Within rev-vdW-DF2, an adlayer of dmap on Si-terminated NiSi2(111) (1.15 nm² cell, dmap: 1-dimethylamino-2-propoxide) (remark: the surface itself rearranges; a forced packing, past saturation) is found to have a Φ at 6.1 adsorbates per nm² of 2.96 eV and an adsorbate Bader charge, averaged over the adlayer, at 6.1 adsorbates/nm² of -0.83 e. Within PBEsol ΔSCF on r2SCAN+rVV10 geometries, a C atom (bonded to 3 H and In, and to Ru of the surface; one of 2 alike) of intact adsorbed InMe3 on clean RuAl(110) (1.00 nm⁻² coverage) (remark: its lab check passed, but had no case like this; at best metastable, as a reacted form is lower) is found to have an E_B(C 1s) (E_F = 0, calibrated to one experimental line) of 283.47 eV. An O atom (bonded to 3 Al at 1.71 to 1.93 Å; 3.0 Å from the defect's centre; 2.9 Å into the amorphous Al2O3 from the interface at the N face (000-1) of GaN) at interstitial H (charge -1; 5.0 Å into the amorphous Al2O3 from the interface at the N face (000-1) of GaN) in a stack of Al2O3/GaN(0001) was studied in HSE06 ΔSCF (remark: atoms' shifts narrowly missed their lab check; one small model of the interface; the glass has partly ordered), where its O 1s binding energy shift with respect to the same atom without the defect equals -0.29 eV. the reaction CHCHCCCHCHCC* → CCCHCHCC* + C2H2* on Al/Ir-terminated IrAl(110) was studied in rev-vdW-DF2 (remark: not checked against measurements), where its energy of reaction with all species adsorbed separately equals 0.04 eV.